DFT results

Ag$_{5}$Se$_{7}$Sn$_{2}$ (C2)
functional: r²SCAN+rVV10
mean net atomic charge of Ag from Bader analysis: 0.34 e
mean net atomic charge of Sn from Bader analysis: 1.25 e
mean net atomic charge of Se from Bader analysis: -0.60 e